DFT results

Formula, Case, Method, Remark, Result
a-HfO2 with an OH site density of 6.7 sites/nm², "bis(tert-butylimido)bis(dimethylamido)molybdenum adsorbed, 2.39 nm² surface unit cell, gas-phase pressure of 10 Pa", transition-state theory on ωB97M-V//r2SCAN+rVV10, not checked against measurements; one patch of a glass that a learned potential made, "base-10 logarithm of the equilibrium fractional coverage of the intact adsorbate at 250 °C, without reactions -2.7"
clean TiN(100), "RuO4 adsorbed on a full inhibitor layer of hexanethiol (bound by HexSH → C6H13S* + ½ H2; 5.6 per nm²), A = 1.78 nm² per cell", r2SCAN+rVV10, not checked against measurements, molecular ΔE_ads (negative for binding) -0.57 eV
"dried a-SiO2 with strained, exposed Si sites and 1.4 free OH/nm²", "reaction [C4H9S]* + Ru(EtCp)2 → EtCp* + [C4H9S]Ru(EtCp) (Ru(EtCp)2 = bis(ethylcyclopentadienyl)ruthenium) at a full inhibitor layer of butanethiol (bound by BuSH → C4H9S* + H*; 0.7 per nm²), A = 1.45 nm² per cell", HSE06-D3(BJ)//r2SCAN+rVV10, "not checked against measurements; from a constrained structure, not a true saddle; one patch of a glass that a learned potential made; the slab has a lower form", ΔE‡ relative to the separated reactants 2.25 eV; activation barrier relative to the adsorbed state 3.24 eV
(2×2) oxygen-covered Ru(0001) surface (¼ ML in threefold hcp sites), "bis(ethylcyclopentadienyl)ruthenium adsorbed on a full inhibitor layer of (dimethylamino)trimethylsilane (bound by SiMe3(NMe2) → SiC3H9* + C2H6N*; 1.1 per nm²), less one molecule per cell,, A = 1.76 nm² per cell", transition-state theory on r2SCAN+rVV10, not checked against measurements; with estimated vibrations, activation energy for molecular desorption from the Arrhenius equation at 250 °C 1.55 eV; log10 of the desorption prefactor of the molecularly adsorbed species in s⁻¹ at 250 °C 17.3; log10 of the first-order rate constant for molecular desorption in s⁻¹ at 150 °C -1.2; log10 of the first-order rate constant for molecular desorption in s⁻¹ at 250 °C 2.3; log10 of the first-order rate constant for molecular desorption in s⁻¹ at 350 °C 4.7